Calculations on a surface Ru atom (bonded to 6 Al and 4 Ru, and to 2 C of the adsorbate; 0.1 Å above the adsorbate-free surface's top heavy atom; one of 2 alike) beside intact adsorbed benzotriazole on bare RuAl(110) (coverage 1.00 per nm²) with PBEsol ΔSCF on r2SCAN+rVV10 geometries (remark: its lab check passed, but had no case like this; its calibration, in a metal, may not carry over) yield a Ru 3d5/2 core-level binding energy relative to EF (calibrated against one experimental peak) of 278.94 eV.